a parallel bilayer of CdI2-type ZnCl2 with its upper layer shifted 1/6 of the cell's long diagonal from AbC CaB stacking (sites lettered from the bottom, anions in capitals, AbC AbC is at 1/3) was studied in r2SCAN+rVV10 (remark: not checked against measurements), where its stacking energy relative to AbC AbC equals 29.47 meV per unit cell and its distance from the top atomic plane of the lower layer to the bottom atomic plane of the upper layer equals 3.425 angstrom.
Within LC-ωPBE-D3(BJ)/SMD//B3LYP-D4, Ti-O bond scission by aqueous HF₂⁻ in Ti(OSiH₃)₂(OH)-OSiH₃ (a model cluster for Ti silicate) (3 further explicit waters, etchant at 1 mol/L, a path on which the metal first binds the new group) (remark: this method missed its lab check; rough, as its top isn't a saddle; the metal has fewer neighbors than in many solids, so may react far more easily than its film; the metal may hold too few waters; ωB97M-V's barriers on metals are below measured ones; forms with a further bridge, which can be much lower, were left out) is found to have a Gibbs free energy barrier at 25 °C (largest rise from the reactants or any preceding minimum) of 38.9 kJ/mol and a base-10 logarithm of the per-bond Eyring rate in s⁻¹ at 25 °C and an etchant concentration of 1 mol L⁻¹ of 6.0.
Within HSE06 on r2SCAN geometries, an O atom (bonded to 2 In and 2 Ga; 2.82 Å from the defect) at interstitial H (charge +1; as a hydroxyl; nearest metals In at 2.5 Å, Ga at 2.5 Å, In at 2.6 Å, In at 2.7 Å and Zn at 2.8 Å) in amorphous indium gallium zinc oxide with an atomic ratio of In:Ga:Zn = 3:1:2 (remark: such values missed their lab check; a learned potential made the glass) is found to have a nuclear quadrupole coupling constant C_Q of ¹⁷O of -1.88 MHz.
Al on Zr's site next to Ti on Hf's site in HfZrO4 (Pc) (an ordered alloy, in its lowest form at each charge) was studied in HSE06 (remark: its two charges lie on unlike sites or axes; not checked against measurements), where its (−1/−2) level relative to the valence band maximum equals 3.98 eV, its pressure dependence of the (-1/-2) level above E_V, d(E_T − E_V)/dP equals 24 meV/GPa and its pressure coefficient of the (-1/-2) transition level relative to the conduction band, as depth below the CBM equals -13 meV/GPa.
A Ga atom (neighbours O at 1.84, 1.84 and 1.89 Å; nearest metal Zn at 2.83 Å; 1.85 Å from the defect) with the most spin in its sphere at an O vacancy holding one H (charge 0; as H on metal; the missing O was bonded to 2 In, 1 Ga and 1 Zn; nearest metals Zn at 1.7 Å, Ga at 1.9 Å, In at 2.3 Å, In at 2.6 Å and In at 3.9 Å) in low-density a-InGaZnO₄ (ρ = 5.24 g/cm³) was studied in HSE06 on r2SCAN geometries (remark: not checked against measurements; a learned potential made the glass; this method's Ga and In couplings were 30 to 70% too small in two measured radicals; the isotropic part lacks core polarization; this form is never the stable one in HSE06), where its Fermi contact term of the ⁶⁹Ga nucleus equals 1651 MHz, its ⁶⁹Ga hyperfine tensor principal component with the smallest absolute value equals 1588 MHz, its gallium-69 principal hyperfine parameter A of intermediate magnitude equals 1589 MHz and its ⁶⁹Ga hyperfine coupling A_zz (largest-magnitude principal value) equals 1775 MHz.
The reaction Si-OH + CH3OH → Si-OCH3 + H2O of one molecule with one Si-OH bond in amorphous SiO2 with one OH group to six Si (modelled as Si36O75H6) (at one 1.61 Å bond picked as typical, with the attacked Si bonded to 4 O, and the leaving O to 1 H and 1 Si at an angle of 127° to the bond) was studied in r2SCAN on r2SCAN+rVV10 geometries (remark: not checked against measurements; the glass is a bond-switching model), where its E(pre-reaction complex) − E(empty glass) − E(free molecule) equals -0.17 eV.
The (Hf_Al–B_Al) defect complex in wurtzite AlN (charge 0, spin 1/2, about C1 symmetry, nucleus: N with 1 B at 1.58 Å, 2 Al at 1.94 to 1.95 Å and 1 Hf at 2.09 Å, 2.09 Å from the atom with the most spin) was studied in HSE06, where its nitrogen-14 hyperfine interaction tensor eigenvalue closest to zero equals 16.2 MHz, its ¹⁴N A-tensor eigenvalue of intermediate magnitude equals 16.6 MHz, its largest-magnitude principal value of the ¹⁴N hyperfine tensor equals 21.7 MHz and its core polarisation term of the ¹⁴N isotropic HFCC equals -0.60 MHz.
Within HSE06//r2SCAN+rVV10, diamond(100)-(2×1), with one H on each dimer atom, after adsorbing 15.8 O per nm² (1.01 nm² cell) (remark: r2SCAN+rVV10 missed its lab check on level shifts) is found to have a modification-induced vacuum level shift, measured against the potential deep inside the slab of 2.33 eV.
a single Co adatom on Co(0001) with a 3:1 Co:Ga mixed surface layer was studied in r2SCAN+rVV10 (remark: not checked against measurements; the added element's arrangement is assumed), where its hopping barrier along the easiest diffusion direction equals 0.506 eV.
Within r2SCAN + defect scattering theory, Zr on Si's site near Si on Co's site in CoSi2 (Fm-3m) (remark: not checked against measurements) is found to have a dρ_0/dc (c → 0) of 18.7 μΩ cm per at.%.
Within r2SCAN+rVV10, HfSSe/HfSe₂ heterobilayer (top/bottom) in AbC/BaC stacking, upper layer Se-Hf-S bottom to top (sites lettered from the bottom, anions in capitals, strained to a common lattice) (remark: not checked against measurements) is found to have a stacking energy ΔE_stack relative to the AbC AcB registry of 1.58 meV per unit cell, a distance from the top atomic plane of the lower layer to the bottom atomic plane of the upper layer of 3.204 angstrom, a dipole potential step (upper vacuum relative to lower vacuum) of 1.4 mV, a wavenumber of the rigid-layer shear mode of 12.0 cm-1, a LB mode frequency (rigid-layer approximation) of 27.2 cm-1 and an areal density of electrons transferred from the bottom to the top layer of 1.63 ×10¹² cm⁻².
Within optB86b-vdW, a 2-QL In₂S₃ film (α-In₂Se₃ prototype) with AbBcA–BaCcB stacking and an octahedral–octahedral interface (under a vertical pressure of 1 GPa, sites lettered from the bottom, anions in capitals) (remark: not checked against measurements; a layer's own planes slip at some shifts, so it may keep its form only by symmetry) is found to have a VB edge position relative to E_vac on the upper side of -5.495 eV and an energy of the conduction band bottom with the top-side vacuum level set to zero of -4.649 eV.
The band of the C-H stretch of CH bonded to two C and Pt (3 modes per cell) at the reacting site after the step Pt(MeCp)Me3 → C9H15Pt* + H* (Pt(MeCp)Me3 dissociates at a C-H bond of the ring's methyl) on Ir(111) with 0.25 ML of O in fcc hollows, (2×2) (1.0 nm² cell) was studied in PBEsol (remark: the product may have lower forms), where its mean internuclear distance r of the bonds taking part in the stretch equals 1.091 angstrom.
C on Ga's site with added H near the interface of Si3N4 on the polar faces of GaN (5.7 Å into the GaN from interface 1, the Ga face, (0001), of GaN against Si3N4) was studied in HISS (remark: one site in one model; a metastable level in HSE06; the passivant doesn't stay bonded at the defect; the same calculation in HSE06 missed its lab check), where its energy of the +2/+1 transition level relative to the valence-band edge of GaN equals 2.81 eV and its energy of the +1/0 transition level relative to the valence-band edge of GaN equals 2.52 eV.
Within LAK on r2SCAN geometries, InAlP2 (P-4m2) with C on 6.25% of the P sites (1.4×10²¹ cm⁻³) (ordered alloy, periodic array of neutral dopants, at the undoped r2SCAN lattice, no spin-orbit coupling) (remark: not checked against measurements) is found to have a band velocity at the Fermi surface normalized to the undoped band's (corrected for the dopant array's band folding) of 0.97, a retained spectral weight (unfolded band, Fermi surface) of 98 %, a C-derived fraction of the band at the Fermi level E_F of 5.6 % and a projection of the pristine host band onto the atom the dopant replaces, at the Fermi surface of 4.8 %.
Within PBEsol, the band of the rock of CH3 bonded to N (the 3rd highest in wavenumber of 3 such; one mode per cell) at the reacting site before the step NMe2* + H* → HNMe2 (earlier: HNMe2 dissociates at a bond to H) on bare Rh(111) (1.0 nm² cell) (remark: such values missed their lab check in r2SCAN+rVV10) is found to have a harmonic frequency of 1015 cm-1.